When Ti4GeB4N (P-6m2) is calculated with r2SCAN, the energy of formation is -1.13 eV/atom.
When LiLa2AuO6 (P2_1/c) is calculated with r2SCAN, the energy of formation is -2.30 eV/atom.
We ran r2SCAN+rVV10 on cubic spinel ZnIn2S4 and found that its energy of formation is -0.84 eV/atom.
We ran r2SCAN+U on LaVO2F (Pnma) and found that its energy of formation is -3.25 eV/atom.